{"compound": "gas-phase reaction Sn(NMe2) → Sn + NMe2", "method": "PBE0-D3(BJ)", "reactant Sn-N distance to the leaving group [Å]": 2.028, "total Wiberg-Mayer bond order to the leaving ligand": 1.14, "relaxed force constant of the cleaved bond, before cleavage [N/m]": 291, "QTAIM charge of the leaving ligand in the reactant [e]": -0.50, "vertical bond dissociation energy, electronic energy only [kJ/mol]": 263}
{"compound": "HfO2", "space_group": "Pca2_1, orthorhombic", "system": "oxygen divacancy, charge -1, spin 1/2, on the O site with 4 Hf at a mean 2.18 Å and the O site with 4 Hf at a mean 2.18 Å, about C1 symmetry, nucleus: O with 3 Hf at 2.02 to 2.16 Å, 3.59 Å from the atom with the most spin", "method": "DD-PBE0 on HSE06 geometries", "remark": "this charge is never the stable one; the electron may be partly the host's own", "¹⁷O A_iso [MHz]": -12.2, "oxygen-17 anisotropic hyperfine constant b, defined by A∥ = a + 2b [MHz]": -2.99, "eQV_zz/h at the ¹⁷O nucleus [MHz]": 1.87, "Voronoi spin population of the atom [electrons]": 0.042}
{"compound": "a-Al2O3 slab with 7.2 surface OH per nm²", "system": "reaction O-H* + InCp → O-In* + CpH (InCp = (cyclopentadienyl)indium), supercell area of 1.11 nm²", "method": "r²SCAN+rVV10", "remark": "one patch of a glass that a learned potential made; the slab has a lower form", "In-O distance of the bond formed in the reaction, in the product geometry [Å]": 2.27}
{"compound": "tetragonal GeO2", "system": "N incorporated on the O sublattice, charge 0, 1 unpaired e⁻, defect conc. 1E20/cm³", "method": "PBEsol (partly with r²SCAN force constants) + T-matrix and Boltzmann transport", "remark": "the same calculation in r2SCAN missed its lab check; leaves out scattering by the defect's spin or reorientation", "phonon thermal conductivity normal to the c-axis at 300 K [W/(m·K)]": 35.9, "phonon thermal conductivity parallel to the c-axis at T = 300 K [W/(m·K)]": 58.3}
{"compound": "intermediate in the gas-phase exchange of ligands between TiI4 and TiCl4 to give TiClI3 and TiCl3I", "system": "singlet state, old and new bonds both present", "method": "r²SCAN-D4//ωB97X-D3(BJ)", "remark": "not checked against measurements", "relative enthalpy ΔH at 298 K (isolated reactants taken as zero) [kJ/mol]": 32.2}
{"compound": "amorphous In-Ga oxide (In:Ga = 1:2)", "system": "O atom (bonded to 1 In and 2 Ga; 3.95 Å from the defect) at interstitial H (charge -1; as H on metal; nearest metals In at 1.9 Å, In at 1.9 Å, Ga at 2.7 Å, Ga at 2.8 Å and Ga at 3.3 Å)", "method": "LAK on r²SCAN geometries", "remark": "such values missed their lab check; a learned potential made the glass; usually not the lowest form at this charge", "¹⁷O quadrupolar coupling constant C_Q [MHz]": 4.05}
{"compound": "SiH3 on Cl-covered, Si-terminated TiSi2(111) (C54 phase, Cl coverage 7.3 nm⁻²)", "system": "A = 1.36 nm²", "method": "r²SCAN+rVV10//rev-vdW-DF2", "remark": "the same calculation in rev-vdW-DF2 missed its lab check on clean surfaces; the surface itself rearranges; the layer rearranges into a lower form than its reference; an adsorbed state may be short-lived; the layer has a lower arrangement that the search missed; may include a further rebuilding of the surface", "reaction energy of formation from gaseous SiH4 and gaseous H2 [eV]": -0.46, "change in E_ads with respect to the pristine surface (positive = less strongly bound) [eV]": -0.03}
{"compound": "SiO2 on Si(111)", "system": "Si atom (bonded to 1 H at 1.50 Å and 4 O at 1.65 to 1.78 Å; bonded to the added H; 5.1 Å into the amorphous SiO2 from the interface) at interstitial H (charge -1; 6.0 Å into the amorphous SiO2 from the interface) in a stack", "method": "PBEsol ΔSCF on HSE06 geometries", "remark": "atoms' shifts narrowly missed their lab check; one small model of the interface; the frozen core made Si's shifts 12% too large in test molecules", "Si 2p core-level shift relative to the same atom in the defect-free structure [eV]": -1.90, "initial-state Si 2p binding energy shift relative to the same atom in the defect-free structure [eV]": -1.61, "final-state (screening) contribution to the Si 2p binding energy shift relative to the same atom in the defect-free structure [eV]": -0.29}
{"compound": "otherwise bare Si(001)-(2×1)", "system": "reaction H* + H* → H2(g) (recombinative desorption) at the two atoms of one dimer (Si-H and C-H), surface supercell of 2.36 nm²", "method": "transition-state theory on rev-vdW-DF2//r²SCAN+rVV10", "remark": "r2SCAN+rVV10 missed its lab check on barriers", "log k (base 10, s⁻¹), 400 °C": -5.5, "log k (base 10, s⁻¹), 600 °C": -1.1, "log k (base 10, s⁻¹), 800 °C": 1.7, "log k (base 10, s⁻¹), 1000 °C": 3.6}
{"compound": "NH2N adsorbed on Rh(211)", "method": "r²SCAN+rVV10//rev-vdW-DF2", "remark": "the same calculation in rev-vdW-DF2 missed its lab check; the slab's lower magnetic state isn't used", "reaction energy of formation from gaseous NH3 and gaseous H2 [eV]": 1.00}
{"compound": "Zn at the Σ9 symmetric tilt GB in fcc Cu with boundary plane (221) and tilt axis [1-10]", "system": "substituted for Cu, areal solute concentration 2.61 atoms/nm²", "method": "r2SCAN meta-GGA", "nearest-neighbor Zn-Cu distance (shortest) [Å]": 2.50, "net atomic charge of the Zn solute from Bader analysis [e]": 0.24, "expansion normal to the boundary relative to the clean boundary [Å]": 0.03}
{"compound": "Si(OEt)4 adsorbed on bare cubic TaN(100), distorted", "system": "intact molecule, surface coverage 0.65 nm^-2", "method": "r²SCAN+rVV10", "remark": "the thin slab distorts; the surface is metastable, as it has a lower form", "shortest O(adsorbate)-Ta(surface) bond length [Å]": 2.20, "shortest Si(adsorbate)-N(surface) bond length [Å]": 1.74, "largest change in Si–O bond distance upon adsorption [Å]": 0.228, "largest change in C–O bond distance upon adsorption [Å]": 0.016}
{"compound": "cubic BAs", "space_group": "F-43m", "system": "Ta on B's site, with the pure elements as reservoirs", "method": "r²SCAN with HSE06 band edges", "remark": "not checked against measurements", "energy of defect formation with the Fermi level at the gap centre [eV]": 5.03, "energetically most favorable charge state, Fermi level halfway between VBM and CBM [e]": 0.00}
{"compound": "Zr5RuSb3", "space_group": "P63/mcm", "system": "r2SCAN structure", "method": "HSE06 + Boltzmann transport with a constant relaxation time", "remark": "the same calculation in r2SCAN missed its lab check on Hall coefficients for a constant mean free path; the mean Hall coefficient's sign depends on the scattering that is assumed", "ordinary low-field Hall coefficient R_H for B ∥ a at 295 K (negative for electrons) [×10⁻¹⁰ m³/C]": 5.62, "low-field ordinary Hall coefficient R_H at 295 K for B ∥ c [×10⁻¹⁰ m³/C]": -13.6, "orientationally averaged weak-field ordinary Hall coefficient at 295 K [×10⁻¹⁰ m³/C]": -0.778}
{"compound": "otherwise hydrogen-terminated Si(110) surface", "system": "reaction Si2H6(g) → Si2H5* + H* (dissociative adsorption; Si2H5 goes to the Ge atom and H to the Si atom) at two bonded surface atoms (bare Si and bare Ge), surface supercell of 1.25 nm²", "method": "HSE06-D3(BJ)//r²SCAN+rVV10 with a ωB97M-V cluster correction", "remark": "r2SCAN+rVV10 missed its lab check on barriers", "activation barrier from the adsorbed state [eV]": 0.49, "transition state energy with respect to the isolated reactants [eV]": -0.05, "energy barrier of the reverse step [eV]": 2.18, "overall activation energy, largest rise from any state to a later one [eV]": 0.49}
{"compound": "the gas-phase reaction AlBr → Al + Br", "method": "a collision-limit estimate on r²SCAN-D4//PBE0-D3(BJ) with Lindemann falloff", "remark": "not checked against measurements", "log10(k_max / s⁻¹) at 300 °C in 100 Pa N2, with k_max an upper bound on the rate constant": -32.5}